First-principles data

Formula; Symmetry; Method; Result
cubic Ba₂LaVO₆; Fm-3m; r2SCAN; "density of states effective mass for electrons 2.8 mₑ; effective density of states for electrons at T = 300 K 1.2e+20 cm⁻³; ΔE to next CB 0.55 eV; effective hole mass 2.9 mₑ; effective hole mass for density of states calculations 10 mₑ; effective density of states at the valence band edge at 300 K 8.5e+20 cm⁻³"
tetragonal YTi₂Pd₉; P4/mmm; r2SCAN; "optical absorption per unit volume of a small spherical particle in water between 400 and 700 nm 8.9 μm²/μm³; optical absorption per unit volume of a small spherical particle in water between 700 and 1350 nm 1.9 μm²/μm³"